Simulation summary

According to r²SCAN+rVV10, TlAg$_2$CaCl$_8$ (P2/m) has a Bader partial charge averaged over Tl sites of 1.37 e, a Bader partial charge averaged over Ag sites of 0.78 e, a Bader partial charge averaged over Ca sites of 1.60 e and a Bader partial charge averaged over Cl sites of -0.57 e.
At the r²SCAN+rVV10 level, C13H13CuKN2O3S (P-1) shows a mean atomic volume of 10.2 Å³ per atom.
At the DFT-r2SCAN level, Sc4InSbO (Cmcm) shows a net spin moment of 0.23 μ_B/atom.
According to DFT-r2SCAN, NaCuHfS$_3$ (P2$_1$/m) has a m$_e$* (DOS) of 1.2 m₀, an effective density of states in the conduction band at room temperature of 3.1e+19 cm⁻³, an energy distance from the lowest conduction band to the next of 0.36 eV, an effective mass (holes) of 1.1 m₀, a density-of-states mass m$_d$* for holes of 2.5 m₀ and an effective valence band density of states (300 K) of 1e+20 cm⁻³.
According to DFT-r2SCAN, Sr2NiPdP2 (P-6m2) has a CIELAB lightness of 73, a CIELAB a* of 2, a colour coordinate b* of 3 and a colour coordinate C* (CIELAB) of 4.
At the DFT-r2SCAN level, Ba2Pd5Sb (I4mm) shows a ħω_p (intraband, unscreened) of 2.45 eV, a lowest of the three principal unscreened plasma energies of 1.37 eV, a lowest volume plasmon energy E$_p$ of 9.37 eV, an α$_s$ (opaque sample) of 54 %, a visible transmittance T$_{vis}$ at a film thickness of 10 nm of 32 % and a spectral width of the indefinite-permittivity range of 0.00 eV.
According to DFT-r2SCAN, Sc$_3$Ni$_4$Sn$_2$Si$_2$ (Immm) has a ⟨V$_{Bader}$⟩(Sc) of 11.0 Å³, a ⟨V$_{Bader}$⟩(Ni) of 14.3 Å³, a ⟨V$_{Bader}$⟩(Sn) of 26.4 Å³ and a ⟨V$_{Bader}$⟩(Si) of 15.9 Å³.
According to DFT-r2SCAN, C4 Mn1 Sc3 (Immm, no. 71) has a density of states at the Fermi level of 0.25 per eV per atom.